Calculations on the (230) surface of LiMg2Al9Sb8Te4 [I222] with r2SCAN+rVV10 yield an ionization energy of 5.15 eV.
With r2SCAN+rVV10, we obtain for SrSn3Sb4 [Pnma, no. 62] a bulk modulus of 35 GPa.
Calculations on copper(I) dicyanamide [Cmcm, no. 63] with DFT (r2SCAN) yield an electronic permittivity by r2SCAN of 4.40.
With DFT (r2SCAN), we obtain for the (001) surface of Be2Ge2As3P [C2] a surface energy of 0.99 J/m2.
With DFT (r2SCAN), we obtain for MnSi15N32 [R-3, no. 148] a density of 4.34 g/cm³ and a cohesive energy of 5.31 eV/atom.
With HSEsol, we obtain for TlCuSc2O4 [P-3m1, no. 164] a net magnetic moment of 0.00 μB/atom.
Calculations on ZnGa2GeAs4 [I-4, no. 82] with DFT (r2SCAN) yield a density of 5.29 g/cm³, an energy above competing phases of 8 meV/atom and a cohesive energy of 3.15 eV/atom.
With the study of doping limits (r2SCAN+rVV10, against HSE06's band edges), we obtain for ordered Sr0.5Ca0.5Te0.5Se0.5 [R3m, no. 160] a p-type doping limit above the valence-band top of -0.53 eV, a n-type doping limit below the conduction-band bottom of -1.25 eV and a higher doping limit of -0.53 eV.
With r2SCAN+rVV10, we obtain for LiMg2InTe4 [I-42m, no. 121] a density of 4.27 g/cm³, an energy above competing phases of 3 meV/atom and a cohesive energy of 3.12 eV/atom.
With DFT-PBEsol, we obtain for the (10-12) Li7BaBi surface [P3m1, no. 156] a surface energy of 0.42 J/m2.
With revTPSS, we obtain for Hf3Os2AuIn [Cmmm, no. 65] a theoretical band gap of 0.00 eV.
Calculations on Ba5Bi2Te2 [P21/c, no. 14] with r2SCAN+rVV10 yield a volume of 42.7 Å³/atom.